DFT results

With PBE, we obtain for Cs2AgInCl6 double perovskite (space group Fm-3m) (remark: doubtful: it includes the strain energy of another functional's geometry) a ΔHf of -1.42 eV/atom.
Calculations on TiIrSi₂ (space group #26) with MACE-MPA-0 (machine-learned potential) yield a ΔHf of -0.53 eV/atom.
With SevenNet-l3i5 (machine-learned potential), we obtain for a sheet of CuSnO2 (space group P4mm) (1 layer) (remark: doubtful: it includes the strain energy of another functional's geometry) a ΔHf of -0.83 eV/atom.
Calculations on Pd3Bi2Se2 (space group C2/m) with RPBE yield a ΔHf of -0.35 eV/atom.
With r²SCAN+rVV10, we obtain for Sn2GeSe6 (space group P-31m) a ΔHf of -0.35 eV/atom.
With PBE, we obtain for L10 NiZn a ΔHf of -0.24 eV/atom.
With PBE, we obtain for NiS (nickel sulphide) (space group #225) (remark: doubtful: it includes the strain energy of another functional's geometry) a ΔHf of -0.23 eV/atom. In the lab, NiS (α) shows a formation enthalpy of -82 kJ/mol.
Calculations on Au₂P₃ (space group #12) with PBE+D3 (remark: doubtful: it includes the strain energy of another functional's geometry) yield a ΔHf of -0.15 eV/atom. Measurements on Au2P3 (C2/m) find a formation enthalpy of -96 kJ/mol.